First-principles data

[LAK on r2SCAN geometries] a-In-Ga-O (cation ratio In:Ga = 1:5), O atom (neighbours Ga at 1.89 Å (which has 3 O), Ga at 1.93 Å (5 O), Ga at 1.94 Å (4 O); 2.62 Å from the defect) at an O vacancy holding one H (charge 0; as H on metal; the missing O was bonded to 3 Ga; nearest metals Ga at 1.8 Å, Ga at 1.9 Å, Ga at 2.2 Å, Ga at 3.3 Å and In at 3.9 Å) (remark: not checked against measurements; a learned potential made the glass; the structure isn't a minimum in HSE06; this form is never the stable one in HSE06): isotropic component of the ¹⁷O hyperfine tensor = -95.0 MHz, smallest-magnitude principal value of the ¹⁷O hyperfine tensor = -86.0 MHz, principal value of A(¹⁷O) with the second-largest magnitude = -86.0 MHz, principal value of A(¹⁷O) with the largest magnitude = -114 MHz
[TASK on r2SCAN+rVV10 geometries] ferroelectric o-phase (Pca21) Hf0.5Zr0.5O2 (001) layer between two grounded Pt (110) contacts, 8-cation-plane slab with ordered cations, fcc Pt epitaxially strained to the slab, atomically abrupt contacts, no domain walls, zero of polarization at cubic fluorite (remark: the same calculation in HSE06 missed its lab check; the electrode is strained by up to 5.7%; an electrode reconstructed): electron barrier height for polarization directed away from the interface = 3.07 eV, electron SBH at the interface on the head side of the polarization vector = 3.59 eV, p-type SBH (polarization away from the interface) = 2.27 eV, hole barrier height for polarization directed toward the interface = 1.76 eV